Computed values

- InSbSeTe2 [C2/m]: PBE+D3(BJ) In-site bond length averaged over the 6 nearest neighbours 2.951 Å
- hexagonal TiSiC2 [P6_3mc]: PBEsol electron effective mass m* 0.35 mₑ
- sinoite (Si2N2O): GLLB-SC calculated lowest direct bandgap 8.182 eV
- tetragonal Sr2RuSnO6 [I4/m], +1.6% [001] uniaxial strain: r²SCAN D(E) averaged from about 0.2 eV below to about 0.2 eV above E_F 0.527 states/eV per atom, spin polarisation of the electronic states near the Fermi level -99.98 %, largest local spin magnetic moment μ_spin 1.439 Bohr magnetons
- BeZnSe2 [P3m1], +1.5% shear strain between [0001] and [11-20]: HSE06@PBE calculated lowest direct bandgap 3.126 eV
- InGaAlN3 [Cm], +2.4% uniaxial strain along [100]: PBE a-axis length 12.53 Å, cell length b 3.274 Å, lattice constant c 7.747 Å, crystallographic density D_x 5.488 g/cm^3, avg. NN distance r_NN 1.971 Å, shortest bond length from Al to its first coordination sphere 1.908 Å
- In2Te3, 2D slab: PBE avg. NN distance r_NN 2.958 Å, separation of the outermost nuclei along the surface normal 7.090 Å, a-axis length 4.272 Å, In-site bond length averaged over the 6 nearest neighbours 3.044 Å
- cuprite Cu2O: PBE (remark: doubtful) bulk elastic modulus 107 GPa [expt.: bulk modulus 111.96 GPa (Cu2O type, adiabatic, Hill average from single-crystal elastic constants, ultrasonic pulse)]
- NbOBrI, 2D slab, under an in-plane biaxial strain of +3%: rVV10 IP 5.43 eV
- cubic ordered Sn0.375Si0.625 [P-43m]: PET-OMAD-S (machine-learned potential) (remark: without LO-TO splitting) highest-frequency Γ mode without LO–TO splitting 418 cm⁻¹
- rhombohedral ordered LiTa0.5Nb0.5O3 [R3], -3% [0001] uniaxial strain: HSE06@PBE calculated lowest direct bandgap 5.580 eV
- rhombohedral FeCo [R-3m], keeping the FePd lattice: PBEsol D(E) averaged from about 0.2 eV below to about 0.2 eV above E_F 1.248 states/eV per atom, average Fermi velocity 2.597 10⁵ m/s, spin polarisation of the electronic states near the Fermi level -73.42 %, largest local spin magnetic moment μ_spin 2.745 Bohr magnetons [expt.: unstrained FeCo (ordered CsCl type, Pm-3m): ordered moment 3.05 μB (for Fe, approximate)]